Computed values

ordered Cd0.5Zn0.5Se (R3m), calculated at 300 K by r2SCAN+rVV10 -> κ_lat (a axis) 5.8 W/m·K, lattice thermal conductivity along the b axis 5.8 W/m·K, c-axis lattice thermal conductivity 5.3 W/m·K
In2AlN3 (Cmc2_1), calculated at 300 K by r²SCAN -> κ_lat (a axis) 45 W/m·K, lattice thermal conductivity along the b axis 51 W/m·K, c-axis lattice thermal conductivity 53 W/m·K
Sr5Sn2As6 (Pbam), calculated at 600 K by r2SCAN+rVV10 -> lattice contribution to the thermal conductivity 1.0 W/m·K, lattice thermal conductivity κ_pure of isotopically pure material 1.0 W/m·K, κ_L at 100 nm grain size 0.85 W/m·K, phononic thermal diffusivity 0.70 mm²/s, constant-volume volumetric heat capacity ρc_v 1.43 MJ/(m³ K), heat-capacity-weighted mean anharmonic linewidth relative to frequency (%) 3.5
Mg3SeS2 (Immm), calculated at 300 K by r²SCAN -> κ_lat (a axis) 6.7 W/m·K, lattice thermal conductivity along the b axis 6.3 W/m·K, c-axis lattice thermal conductivity 5.5 W/m·K